1. the L10 TiAl(101) / 4 atomic planes of hcp Ru(0001) / L10 TiAl(101) junction, listed from the bottom up, matched at 2:4:2 surface cells, strained by up to 2.7%, close-packed rows parallel, the two leads aligned: LDA + Landauer transport (remark: the same calculation in r2SCAN missed its lab check on sharp joins of pure metals; an idealized interface; its magnetic state is unsure) RA_↑ 2.86 fΩ m², spin-down resistance-area product 2.86 fΩ m²
2. Σ3 (110) twist grain boundary in bcc V: LDA + Landauer transport (remark: the same calculation in r2SCAN missed its lab check; its magnetic state is unsure; may not be converged) RA_↑ 0.847 fΩ m², spin-down resistance-area product 0.847 fΩ m²
3. hcp Ru (10-11)[1-210] symmetrical tilt grain boundary containing Mn, substituting for Ru, 7.6 solute atoms per nm²: LDA + Landauer transport (remark: the same calculation in r2SCAN missed its lab check on pure metals' clean boundaries; the functionals differ widely on the added resistance; what a magnetic solute adds depends strongly on the functional; the functionals differ on the solute's moment; may not be converged; its magnetic state is unsure) RA_↑ 0.631 fΩ m², spin-down resistance-area product 0.631 fΩ m²
4. fcc Cu Σ5 (310)[001] symmetric tilt grain boundary with Ru segregant, substituting for Cu, 2.47 solute atoms per nm²: LDA + Landauer transport (remark: the same calculation in r2SCAN missed its lab check on pure metals' clean boundaries; what a magnetic solute adds depends strongly on the functional; the functionals differ on the solute's moment; may not be converged; its magnetic state is unsure) RA_↑ 0.893 fΩ m², spin-down resistance-area product 0.893 fΩ m²
5. Co at the grain boundary of a Σ7 (321)[-111] symmetric tilt bicrystal of bcc W, substituting for W, 2.66 solute atoms per nm²: LDA + Landauer transport (remark: the same calculation in r2SCAN missed its lab check on pure metals' clean boundaries; the functionals differ widely on the added resistance; what a magnetic solute adds depends strongly on the functional; the functionals differ on the solute's moment; may not be converged; its magnetic state is unsure) RA_↑ 2.57 fΩ m², spin-down resistance-area product 2.57 fΩ m²
6. hcp/bcc Ti(0001)/Mo(110) heterointerface, the lowest in energy of 3 small samples, listed from the bottom up, matched at 14:15 surface cells, strained by up to 0.7%, close-packed rows parallel, with about 50% of the atoms exchanged at random between the two interfacial planes: PBEsol + Landauer transport (remark: the same calculation in r2SCAN missed its lab check on sharp joins of pure metals; the mixing is imposed, and needn't be stable; may not be converged; its magnetic state is unsure) RA_↑ 4.33 fΩ m², spin-down resistance-area product 4.33 fΩ m²
7. interface between bcc vanadium (110) and fcc rhodium (111), listed from the bottom up, strained by up to 2.5%, close-packed rows parallel: LDA + Landauer transport (remark: the same calculation in r2SCAN missed its lab check; an idealized interface; its magnetic state is unsure) RA_↑ 1.29 fΩ m², spin-down resistance-area product 1.29 fΩ m²
8. Mn substituting for Ni at the Σ3 (112)[1-10] symmetric tilt grain boundary in CsCl-type NiAl, 4.98 solute atoms per nm²: PBEsol + Landauer transport (remark: the same calculation in r2SCAN missed its lab check on pure metals' clean boundaries; what a magnetic solute adds depends strongly on the functional; may not be converged) RA_↑ 0.798 fΩ m², spin-down resistance-area product 2.23 fΩ m²